amorphous InGaZnO4 (a-InGaZnO4), In atom (neighbours O at 2.12, 2.13, 2.16, 2.21, 2.33 and 2.52 Å; nearest metal Zn at 3.05 Å), defect-free, melt-quenched sample 6; HSE06 ΔSCF on r2SCAN geometries (remark: not checked against measurements; a learned potential made the glass); In 3d core-level binding energy shift relative to the In average in the defect-free film: 0.33 eV